formula, space group, case, method, remark, result
PdCuZn2, P4/mmm, -, GGA-PBEsol, -, DOS within ~0.4 eV of EF 0.320 states/eV per atom
Mg2ZnS2Se, Cmc21, "(100) surface, 6.0 Å film", r²SCAN+D4, -, electron affinity χ 2.57 eV
GaAlSeS, P3m1, "2D sheet, thickness 1 layer", PBEsol+D3, doubtful, electron affinity χ 3.58 eV
ScAg3AsPO8, Cm, -, GGA-PBEsol, doubtful: the cell and its end members may not have kept one structure, "E_mix (ref. ScAg3As2O8 and ScAg3P2O8, both C2/m) 2.647 meV per atom"
BaMo3Se3, P63/m, -, GGA-PBEsol, -, DOS within ~0.4 eV of EF 0.517 states/eV per atom
GaAl3As2Sb2, P3m1, "(11-20) surface, 8.3 Å thin film", HSE06, -, valence band maximum below the vacuum level 5.53 eV
CaPtAl4, Cmcm, "(110) surface, 12.1 Å film", r²SCAN, -, average nearest-neighbor distance ⟨dNN⟩ 2.623 Å; slab thickness d between the centres of the outermost atoms 11.22 Å; closest atom–atom distance 2.433 Å
NbNiSi2, P4/nmm, "(100) surface, 3.5 Å thin film", HSE06, -, magnetic moment per atom 0.00 μ_B/atom
KTl, P63/mmc, "Tl-site Pb (site 1 of 2), 1/16 substitution", r²SCAN, doubtful, c lattice constant 12.23 Å; lattice volume change on a per-atom basis -0.807 %
HfGa7, Fm-3m, "Ga-site Sn (next to 12 Ga), 1/28 substitution", GGA-PBEsol, -, substitution energy E_sub 0.49 eV
WRu4Al3, I4/mmm, "neutral vacancy on the Al sublattice (site 2 of 2), 32-atom host supercell", r²SCAN, -, DOS within ~0.4 eV of EF 0.522 states/eV per atom
ScTi2Ga4, I4/mmm, -, GGA-PBEsol, -, calculated VBM–CBM gap 0.00 eV
SrGeN2, P21/c, "(001) surface, 7.9 Å thin film", SCAN+rVV10, doubtful: it includes the strain energy of another functional's geometry, surface energy 1.41 J m-2
Mn2Ga2Sn, -, "film with its surfaces parallel to the (0001) planes, around 15 Å in thickness, indices relative to the ordered structure's axes, outermost Ga exchanged for Cd", GGA-PBEsol, -, DOS within ~0.2 eV of EF 0.660 states/eV per atom; spin polarisation near the Fermi level -7.52 %; highest spin magnetic moment among all atomic sites 2.590 μ_B
Sc3RuPt2, P4/mmm, "neutral Ru antisite on the Pt site, 24-atom host supercell", GGA-PBEsol, -, DOS within ~0.4 eV of EF 0.394 states/eV per atom
YSc4InN6, P3m1, "neutral In-on-Sc antisite (site 1 of 4), 36-atom cell", RS-DDH, -, calculated widest band gap in the vicinity of the Fermi level 1.321 eV; calculated highest occupied to lowest unoccupied eigenvalue gap 1.321 eV
La3CoBi, I4/mcm, -, GGA-PBEsol, -, DOS within ~0.2 eV of EF 0.701 states/eV per atom
SrAgZn2In, Imm2, "(100) surface, 6.5 Å thin film", HISS, -, calculated VBM–CBM gap 0.00 eV
AuAg5Zn6, Cmmm, "Zn-site Ga (next to 6 Ag and 2 Au), 1/18 substitution", r²SCAN, -, substitution energy E_sub 0.24 eV
NiWP2, P63/mmc, -, GGA-PBEsol, -, E_form -0.57 eV/atom
AgCu19, P-1, "neutral vacancy on the Cu sublattice (site 3 of 10), 40-atom host supercell", r²SCAN, -, DOS within ~0.4 eV of EF 0.285 states/eV per atom
MgRu2Al3, P4/mmm, "Pb substituting for Mg, 1 in 9", SG4, -, DOS within ~0.4 eV of EF 0.280 states/eV per atom
Ag4Sn3Se8, R-3m, "neutral Ag-on-Sn antisite, 30-atom cell, from the pure elements", PET-MAD-S 1.6 (machine-learned potential), -, ΔEf 0.98 eV
gittinsite (CaZrSi2O7), -, "Si-site Al, 1/6 substitution", GGA-PBEsol, -, calculated widest band gap in the vicinity of the Fermi level 4.797 eV; calculated highest occupied to lowest unoccupied eigenvalue gap 0.000 eV